adsorbed Cu monomer at a type-B step (triangular microfacet) on Zr(0001) / transition-state theory on r2SCAN+rVV10 with PBEsol's prefactor (remark: this method missed its lab check on barriers; the slab's magnetism may be an artefact) / terrace diffusion hop rate per path at 25 °C 6.1e+10 s⁻¹
single Sn adatom at a close-packed step of Au(100) / transition-state theory on PBEsol with r2SCAN+rVV10's prefactor (remark: the same calculation in r2SCAN+rVV10 missed its lab check on barriers) / terrace diffusion hop rate per path at 25 °C 0.27 s⁻¹ / terrace diffusion hop rate per path at 100 °C 110 s⁻¹ / terrace diffusion hop rate per path at 250 °C 96000 s⁻¹ / terrace diffusion hop rate per path at 400 °C 4.2e+06 s⁻¹
adsorbed Mg monomer at a type-B step (triangular microfacet) on Ag(111) / transition-state theory on PBEsol with r2SCAN+rVV10's prefactor (remark: the same calculation in r2SCAN+rVV10 missed its lab check on barriers; only a scale, as the barrier is under 3 kT) / terrace diffusion hop rate per path at 25 °C 4.7e+11 s⁻¹ / terrace diffusion hop rate per path at 100 °C 6.3e+11 s⁻¹ / terrace diffusion hop rate per path at 250 °C 9e+11 s⁻¹ / terrace diffusion hop rate per path at 400 °C 1.1e+12 s⁻¹
adsorbed Au monomer at a type-B step (triangular microfacet) on Pt(111) / transition-state theory on PBEsol (remark: the same calculation in r2SCAN+rVV10 missed its lab check on barriers) / terrace diffusion hop rate per path at 25 °C 2.3e+09 s⁻¹ / terrace diffusion hop rate per path at 100 °C 8.2e+09 s⁻¹ / terrace diffusion hop rate per path at 250 °C 3.5e+10 s⁻¹
single Mn adatom at a type-A step edge (square microfacet) of Hf(0001) / transition-state theory on RPBE with PBEsol's prefactor (remark: the same calculation in r2SCAN+rVV10 missed its lab check on barriers; functionals disagree on its spin; the slab's magnetism may be an artefact; only a scale, as the barrier is under 3 kT) / terrace diffusion hop rate per path at 25 °C 1.9e+11 s⁻¹ / terrace diffusion hop rate per path at 100 °C 3e+11 s⁻¹ / terrace diffusion hop rate per path at 250 °C 4.8e+11 s⁻¹ / terrace diffusion hop rate per path at 400 °C 6.3e+11 s⁻¹
single In adatom at a type-A step edge (square microfacet) of Rh(111) / transition-state theory on RPBE with PBEsol's prefactor (remark: the same calculation in r2SCAN+rVV10 missed its lab check on barriers; only a scale, as the barrier is under 3 kT) / terrace diffusion hop rate per path at 25 °C 1.4e+11 s⁻¹ / terrace diffusion hop rate per path at 100 °C 2.1e+11 s⁻¹ / terrace diffusion hop rate per path at 250 °C 3.5e+11 s⁻¹ / terrace diffusion hop rate per path at 400 °C 4.7e+11 s⁻¹
single Cu adatom at an A-type step on Cu(111) with 50% Sn in the edge row, at every other site / transition-state theory on r2SCAN+rVV10 (remark: this method missed its lab check on barriers; the adatom is metastable, as it's lower once it enters or rearranges the surface; the added element's arrangement is assumed; the prefactor is assumed, and may be tenfold off; only a scale, as the barrier is under 3 kT) / terrace diffusion hop rate per path at 25 °C 1.8e+11 s⁻¹ / terrace diffusion hop rate per path at 100 °C 3.2e+11 s⁻¹ / terrace diffusion hop rate per path at 250 °C 6.2e+11 s⁻¹ / terrace diffusion hop rate per path at 400 °C 8.9e+11 s⁻¹
single Zn adatom at a type-A step edge (square microfacet) of Ni(111) / transition-state theory on r2SCAN+rVV10 with RPBE's prefactor (remark: this method missed its lab check on barriers; only a scale, as the barrier is under 3 kT) / terrace diffusion hop rate per path at 25 °C 1.6e+11 s⁻¹ / terrace diffusion hop rate per path at 100 °C 2.5e+11 s⁻¹ / terrace diffusion hop rate per path at 250 °C 4.1e+11 s⁻¹ / terrace diffusion hop rate per path at 400 °C 5.5e+11 s⁻¹
adsorbed Al monomer at a type-B step (triangular microfacet) on Zn(0001) / transition-state theory on r2SCAN+rVV10 (remark: this method missed its lab check on barriers; the adatom is metastable, as it's lower once it enters or rearranges the surface; probably depends on the cell's size; the prefactor is assumed, and may be tenfold off; only a scale, as the barrier is under 3 kT) / terrace diffusion hop rate per path at 250 °C 4.5e+11 s⁻¹ / terrace diffusion hop rate per path at 400 °C 7.3e+11 s⁻¹